crystal & symmetry & theory & surface energy [J/m²] \\
\hline
Ce2Co12P7(0001) surface & P-6 & DFT-r2SCAN & 1.89 \\
BPrPt3(0 0 1) surface & P4mm & DFT-r2SCAN & 1.43 \\